First-principles data

orthorhombic In2MnO8Te (Cmmm) | DFT (PBEsol) | largest local magnetic moment (spin contribution): 2.493 μB
triclinic Ag3MnO8P2 (P-1) | r2SCAN meta-GGA | largest local magnetic moment (spin contribution): 3.463 μB
hexagonal ClCoHO (P6_3mc) | HISS | largest local magnetic moment (spin contribution): 2.722 μB
perovskite yttrium orthoscandate, Re incorporated on the Sc sublattice, 1 out of 8 | HSE06 hybrid DFT (remark: doubtful: two programs disagree under PBEsol) | largest local magnetic moment (spin contribution): 1.222 μB